First-principles data

With SOGGA, we obtain for NaFeO3 in R-3 a mean electron mass of 4.04 electron masses.
With SevenNet-l3i5 (machine-learned potential), we obtain for LaMnRuP2 in C2 a volume of 17 Å³ per atom.
Calculations on HfNbZn6 in P4/mmm with LDA yield a density of states within about 0.2 eV of the Fermi level of 0.503 states/eV per atom.
With PBEsol, we obtain for ZnHfO3 in I4/mcm a volume of 12 Å³ per atom.
Calculations on Sr4Cu6AlGa in Fmm2 with r2SCAN yield a volume of 23 Å³ per atom.
With SevenNet-l3i5 (machine-learned potential), we obtain for WMoRuCo in Pmm2 a volume of 14 Å³ per atom.
Calculations on NaAlS2 in I-42d with PBEsol yield an energy of formation of -1.2 eV per atom.
With r2SCAN+rVV10, we obtain for C10H4Br2N4S4 in P21/c (external pressure of 4 GPa) a theoretical band gap of 1.3 eV.
Calculations on HfTaNbWSi2 in Cm with HSE06 yield a theoretical band gap of 0.0 eV.
With PBEsol, we obtain for Cr4Al11 in P-1 (+2.4% [100] uniaxial strain) a net moment of 0.3 μB per atom.
Calculations on BeZn2Se2Te in P3m1 (+0.75% equibiaxial strain in (10-10)) with GLLB-SC yield a hole mass (harmonic mean over directions) of 0.329 m_e.
With HSE06, we obtain for NiCu2Al4 in Cmmm (remark: doubtful: the k-mesh, or the interpolation on it, may be too coarse) a shear modulus (Hill average) of 84.55 GPa and a Young's modulus (Hill average) of 206.8 GPa.
With r2SCAN, we obtain for Mn2CuAu3 in Cmmm a density of states within about 0.4 eV of the Fermi level of 0.409 states/eV per atom and a largest spin moment on one atom of 4.129 μB.
With r2SCAN, we obtain for lutetium niobate in I41/a (using the LuBiO4 cell parameters) a theoretical smallest direct gap of 4.237 eV.
With HSE06, we obtain for InAl2GaP3As in Pm (remark: doubtful: it includes the strain energy of another functional's geometry) an energy of formation of -0.5 eV per atom.
Calculations on Fe2CoPd3 in P2/m with optPBE-vdW yield a net moment of 1.5 μB per atom.
With PBEsol, we obtain for a freestanding sheet of tin disulfide (both in-plane lattice constants changed by +2%) an energy relative to the unstrained cell of 8.190 meV/atom and a mean in-plane stress, positive in tension of 1.633 N/m.
With r2SCAN, we obtain for AlIn2Ga2N5 in Immm (remark: doubtful) a hole mass (harmonic mean over directions) of 0.551 m_e.
Calculations on C4H12AgN2O6 in C2/c with HSEsol yield a theoretical band gap of 0.0 eV.
With r2SCAN+rVV10, we obtain for B3N2As in R32 (-1.5% equibiaxial strain in (0001)) a lattice constant a of 4.349 Å, a lattice constant c of 28.50 Å, a density of 2.889 g/cm³, a mean distance to the nearest neighbour of 1.535 Å, a shortest distance from N to its first shell of neighbours of 1.425 Å and a longest distance from N to its first shell of neighbours of 1.450 Å.
Calculations on Fe7Co3PdNi3 in P4mm with r2SCAN-L yield a theoretical band gap of 0.0 eV.
With WC, we obtain for Cu2C3S3 in P-1 a density of states within about 0.4 eV of the Fermi level of 0.236 states/eV per atom.
Calculations on TiNiSi2 in Pmmm (using the TiPtSi2 cell parameters) with r2SCAN yield a density of states within about 0.2 eV of the Fermi level of 0.519 states/eV per atom, a mean Fermi velocity of 4.411 10⁵ m/s and a largest spin moment on one atom of 0.000 μB.
Calculations on AuNi2VS4 in P-42m (using the AgNi2VS4 cell parameters) with PBEsol yield a theoretical band gap of 0.0 eV.